Formula; System; Theory; d(Si–H) for the bond to the leaving group [angstrom]; Imaginary frequency (absolute value) [cm-1]; Forming Si–F bond distance [angstrom]; Forming bond–leaving group bond angle [deg]
the first transition state in the aqueous cleavage of the Si-H bond of SiH(SiH3)2-H (a cluster model of silicon) by F⁻; "4 further explicit waters, etchant at 1 mol/L, associative path; at this point: Si-F forms"; B3LYP-D4/C-PCM; 1.482; 56; 2.588; 73